Simulation summary

Q: What does PBE0 give for Cs2NaLuCl6 double perovskite [Fm-3m]?
A: The cell volume per atom is 31.2 Å3/atom.